DFT results

* Ga2InNi2, (10-10)-oriented slab, roughly 11 angstroms thick, using the ordered phase's crystallographic axes: LDA density of states within about 0.2 eV of the Fermi level 0.462 states/eV per atom
* B2 nickel monoaluminide (space group Pm-3m, #221), Al-site Ag, 1 of 16 replaced: LDA (remark: doubtful: it includes the strain energy of another functional's geometry) substitution energy 1.77 eV
* breyite (CaSiO3) (space group P-1), S substituting for O (site 1 of 9), 1 in 36: LDA (remark: doubtful: it includes the strain energy of another functional's geometry) substitution energy 4.35 eV
* monoclinic CoMnP6 (space group C2/m, #12): HISS density of states within about 0.4 eV of the Fermi level 0.040 states/eV per atom, spin polarisation near the Fermi level -81.50 %, largest spin moment on one atom 2.175 μB
* monoclinic C2Ge3Si4Sn (space group Cm, #8), neutral antisite C on the Si sublattice (next to 1 C), 30-atom supercell, referenced to the pure elements: r2SCAN defect formation energy 1.97 eV
* Rh2Si (space group Pnma), (100) surface, 10.7 Å film: HSE06 (remark: doubtful: it includes the strain energy of another functional's geometry) surface energy 2.39 J/m2
* TiCu2Al (space group Fm-3m), Mn substituting for Al, 1 in 8: r2SCAN (remark: doubtful: it includes the strain energy of another functional's geometry) substitution energy 1.01 eV
* trigonal As4Cu2Mg2Sr3 (space group P-3m1, #164), Mg-site Ca, 1 of 8 replaced: r2SCAN+SOC (remark: doubtful: it includes the strain energy of another functional's geometry) substitution energy -0.06 eV
* L12 NbRu3 (space group Pm-3m, #221), Nb-site Zr, 11.1% Zr doping: r2SCAN+D3(BJ)-ATM density of states within about 0.4 eV of the Fermi level 1.071 states/eV per atom
* Nb2TiC3 (space group C2/m), neutral C vacancy (site 1 of 2), 36-atom cell, from the pure elements: HSE06 (remark: doubtful: it includes the strain energy of another functional's geometry) defect formation energy 0.09 eV
* monoclinic CaLaSr2Te4 (space group P2/m, #10): PBEsol+D3(BJ) density of states within about 0.4 eV of the Fermi level 0.365 states/eV per atom
* monoclinic GaIn7Se6Te2 (space group Pm, #6), neutral vacant Se site (site 1 of 6), 32-atom supercell, referenced to the pure elements: rVV10 defect formation energy 2.32 eV
* KLiS, (100)-oriented slab, ≈13-Å-thick layer: r2SCAN ionization energy 4.21 eV
* cubic CuBC4N4 (copper(I) tetracyanoborate) (space group P-43m, #215), Cu-site Br, 1 of 4 replaced: r2SCAN computed widest gap near the Fermi level 1.946 eV, computed gap between filled and empty levels 1.946 eV
* tetragonal Cs4HITe (space group I4mm, #107), neutral vacant Cs site (next to 2 H), 35-atom supercell, referenced to the pure elements: PBEsol defect formation energy 2.31 eV
* hexagonal LuO6ScY2 (space group P-6m2, #187), O-site S (next to 3 Lu), 1 of 18 replaced: r2SCANh computed widest gap near the Fermi level 3.959 eV, computed gap between filled and empty levels 3.959 eV